DFT results

## iron gallium nitride (Fe7GaN2) (Fm-3m, No. 225), V_{N}^{×} defect, simulation box of 40 atoms
r²SCAN+rVV10 results
remark: doubtful
net spin magnetization integrated over the cell: 71.61 μ_B

## Heusler Co2MnGa (Fm-3m, No. 225)
PBEsol results
net spin magnetization integrated over the cell: 32.61 μ_B
maximum local spin moment: 2.643 μ_B
lab value: ordered moment = 3 μB (L21, for Mn)

## W2O3I4 (P-1), Te substituting for I (site 3 of 3), 1 in 16
r²SCAN+rVV10 results
remark: doubtful: the moment doesn't fit the electron count, so bands are partly filled on this k-mesh
net spin magnetization integrated over the cell: 0.889 μ_B
maximum local spin moment: 0.164 μ_B

## NaAgC2N2 (R-3m, No. 166), Cd_{Ag} defect, sublattice concentration 1/4
r²SCAN+D3(BJ) results
remark: doubtful
net spin magnetization integrated over the cell: 0.474 μ_B
maximum local spin moment: 0.012 μ_B

## SnGeS2Se2 (P21/m), Ga substituting for Sn, 1 in 4
optB86b-vdW results
remark: doubtful: the moment doesn't fit the electron count, so bands are partly filled on this k-mesh
net spin magnetization integrated over the cell: 0.778 μ_B
maximum local spin moment: 0.135 μ_B

## zircon-type ScVO4 (I41/amd, No. 141), Te_{Sc} defect, sublattice concentration 1/8
r2SCAN results
net spin magnetization integrated over the cell: 1 μ_B
maximum local spin moment: 0.708 μ_B

## Pb3SnS4 (P21/m), neutral Pb vacancy (site 3 of 3), 32-atom cell
r²SCAN+rVV10 results
net spin magnetization integrated over the cell: 0.000 μ_B
maximum local spin moment: 0.000 μ_B

## CaMnF6 (Fm-3m), Sb substituting for Ca, 1 in 4
PBEsol results
net spin magnetization integrated over the cell: 15 μ_B
maximum local spin moment: 3.603 μ_B

## Cs2N3Br (P4/mbm, No. 127), V_{N}^{×} defect (2-fold site), simulation box of 24 atoms
PBEsol results
net spin magnetization integrated over the cell: 1 μ_B
maximum local spin moment: 0.159 μ_B

## stannite-type Cu2CdSnS4, Fe_{Cu} defect, sublattice concentration 1/8
MS-PBEl results
net spin magnetization integrated over the cell: 3.074 μ_B
maximum local spin moment: 2.803 μ_B

## powellite (CaMoO4), Cu_{Ca} defect, sublattice concentration 1/4
PBEsol+SOC results
net spin magnetization integrated over the cell: 0.997 μ_B
maximum local spin moment: 0.584 μ_B
magnitude of the largest atomic orbital magnetic moment: 0.079 μ_B

## barium strontium calcium telluride (Ba2SrCaTe4) (P2/m, No. 10), Sb_{Te} defect (next to 3 Ba, 2 Ca and 1 Sr), sublattice concentration 1/16
r²SCAN+rVV10 results
net spin magnetization integrated over the cell: 1 μ_B
maximum local spin moment: 0.513 μ_B

## intermetallic TiTaNb2Co8 (P-4m2, No. 115), Pb_{Nb} defect, sublattice concentration 1/4
MS0 results
remark: doubtful
net spin magnetization integrated over the cell: 19.06 μ_B

## Cd4Zn4Se7Te (P3m1, No. 156), Sb_{Se} defect (site 7 of 7), 4.76% Sb-doped
optPBE-vdW results
remark: doubtful
net spin magnetization integrated over the cell: 0.112 μ_B
maximum local spin moment: 0.022 μ_B

## Pb3SnSe4 (Cmmm), Bi substituting for Pb (site 2 of 2), 16.7% Bi
PBEsol results
remark: doubtful
net spin magnetization integrated over the cell: 0.140 μ_B
maximum local spin moment: 0.032 μ_B

## HfTi2SiO8 (P2), neutral O vacancy (next to 1 Si and 2 Ti), 24-atom cell
PBEsol results
net spin magnetization integrated over the cell: 2 μ_B
maximum local spin moment: 0.561 μ_B

## iron oxide (Fe2O3) (R-3c, No. 167), Br_{O} defect, sublattice concentration 1/24
PBEsol results
remark: doubtful: the cells may be in different spin or electronic states, so their differences needn't come from the stated change
net spin magnetization integrated over the cell: 15 μ_B

## tetragonal SrMoO4, Gd_{Mo} defect, sublattice concentration 1/4
r2SCAN results
net spin magnetization integrated over the cell: 4 μ_B
maximum local spin moment: 6.718 μ_B

## LaPtSbO6 (P312, No. 149), V_{Pt}^{×} defect, simulation box of 54 atoms
vdW-DF results
net spin magnetization integrated over the cell: 1.994 μ_B
maximum local spin moment: 0.348 μ_B

## MoVS3Te (P-6m2, No. 187), W_{Mo} defect (next to 6 S), sublattice concentration 1/6
HISS results
net spin magnetization integrated over the cell: 6.009 μ_B
maximum local spin moment: 1.257 μ_B

## manganese sulfide (MnS2) (Pm, No. 6), V_{S}^{×} defect (site 2 of 4), simulation box of 24 atoms
HSE06 results
remark: doubtful: a label or description may not fit the structure that was computed
net spin magnetization integrated over the cell: 0.065 μ_B
maximum local spin moment: 3.575 μ_B

## scandium indium aluminum nitride (ScIn3Al4N8) (P3m1, No. 156), Cd_{Al} defect (site 2 of 4), 8.33% Cd-doped
HSE06 results
remark: doubtful
net spin magnetization integrated over the cell: 0.215 μ_B
maximum local spin moment: 0.117 μ_B

## wadsleyite (Mg2SiO4) (Imma, No. 74), Nb_{Si} defect, sublattice concentration 1/4
TASK results
net spin magnetization integrated over the cell: 0.998 μ_B
maximum local spin moment: 0.770 μ_B

## InGaSTe (P-6m2, No. 187), Sb_{Te} defect, sublattice concentration 1/8
HSE06+D3(BJ) results
remark: doubtful
net spin magnetization integrated over the cell: 0.000 μ_B
maximum local spin moment: 0.000 μ_B

## C3Se2Cl4 (P21/m, No. 11), V_{Cl}^{×} defect (site 3 of 3), simulation box of 36 atoms
MGGAC results
net spin magnetization integrated over the cell: 1 μ_B
maximum local spin moment: 0.503 μ_B

## PtNi3O6 (R3), neutral Cu interstitial, 40-atom cell
EV93 results
remark: doubtful: the moment doesn't fit the electron count, so bands are partly filled on this k-mesh
net spin magnetization integrated over the cell: 1.792 μ_B
maximum local spin moment: 1.432 μ_B

## zinc titanium niobium oxide (ZnTiNb2O8) (P2, No. 3), V_{O}^{×} defect (site 2 of 4), simulation box of 24 atoms
mBEEF results
net spin magnetization integrated over the cell: 2 μ_B
maximum local spin moment: 0.719 μ_B

## zinc-blende BeSe (F-43m, No. 216), I_{Se} defect, 6.25% I-doped
HSE06 results
remark: doubtful
net spin magnetization integrated over the cell: 0.250 μ_B
maximum local spin moment: 0.009 μ_B

## potassium actinium bismuth selenide (K2AcBiSe4) (P2/m, No. 10), V_{Bi}^{×} defect, simulation box of 32 atoms
r²SCAN+D3(BJ)-ATM results
net spin magnetization integrated over the cell: 2.998 μ_B
maximum local spin moment: 0.301 μ_B

## magnesium cobalt tungsten oxide (Mg2CoWO6) (R3, No. 146), Ni_{Mg} defect (site 1 of 2), sublattice concentration 1/8
r2SCAN results
net spin magnetization integrated over the cell: 14 μ_B
maximum local spin moment: 2.590 μ_B

## lithium cerium nitride (Li2CeN2) (P-3m1, No. 164), S_{N} defect, sublattice concentration 1/12
HLE17 results
net spin magnetization integrated over the cell: 1 μ_B
maximum local spin moment: 0.511 μ_B

## Ga5AlP5Sb (Pmm2), neutral Ga vacancy (site 2 of 5), 24-atom cell
r2SCAN results
remark: doubtful: the moment doesn't fit the electron count, so bands are partly filled on this k-mesh
net spin magnetization integrated over the cell: 1.462 μ_B
maximum local spin moment: 0.227 μ_B